SnHfO₄ [#113] by PBE => mean electron mass 0.38 electron masses
SiO₂ [#15], -1.6% uniaxial strain parallel to [001] by PW91 => mean electron mass 0.55 electron masses [measured: SiO2 (amorphous): electron mass = 0.5 m_e (film, tunnelling effective mass, thermally grown thin oxide, Fowler-Nordheim tunnelling)]
Ba₃SrMo₄O₁₆ [#1], +1.5% biaxial strain in (010), no Poisson relaxation by r2SCAN (remark: doubtful) => mean electron mass 2.45 electron masses
CsBiF₄ [#166] by LDA => mean electron mass 1.18 electron masses
wurtzite MgO [P63mc] by PBE+D3(BJ) => mean electron mass 0.35 electron masses
SiC [#187], +1% uniaxial strain parallel to [11̄00] by rev-vdW-DF2 => mean electron mass 0.38 electron masses [measured: unstrained SiC (alpha, wurtzite, P63mc): electron mass = 0.6 m_e (300 K)]
Ge₂SnTiO₆ [#123] by PBE => mean electron mass 0.28 electron masses
Mg₂TiSiO₆ [#146], -1.2% uniaxial strain parallel to [0001] by PBEsol => mean electron mass 2.12 electron masses
Ge₃SnZr₂O₉ [#65], under 12 GPa pressure by r2SCAN+rVV10 => mean electron mass 0.39 electron masses
Ga5YN6 [P3m1] by LDA => mean electron mass 0.17 electron masses
GaAlO₃ [#161], -1.5% uniaxial strain parallel to [0001] by PBEsol => mean electron mass 0.33 electron masses
cassiterite (SnO₂), under 4 GPa pressure by LDA => mean electron mass 0.21 electron masses [measured: SnO2 (P42/mnm) at ambient pressure: electron mass = 0.3 m_e (density-of-states)]
Cs2NaYCl6 [Fm-3m], at 1.5 GPa by r2SCAN => mean electron mass 1.26 electron masses
Pb8SSe4Te3 [P3m1] by PBE => mean electron mass 0.54 electron masses
W₂Se₃Te, two-dimensional structure by WC => mean electron mass 0.42 electron masses
Li₄BaN₂ [#141], (110) biaxial strain, ε = +1% by PBE+D3(BJ) => mean electron mass 0.29 electron masses